Calculated properties

* wurtzite ZnO, Li-Li pair (LiZn–LiZn), charge -1, spin 1/2, about C1 symmetry, nucleus: Zn with 4 O at 1.93 to 1.99 Å, 3.55 Å from the atom with the most spin: PBEsol on HSE06 geometries ⁶⁷Zn quadrupolar coupling constant C_Q -8.88 MHz, Voronoi spin population of the atom 0.003 electrons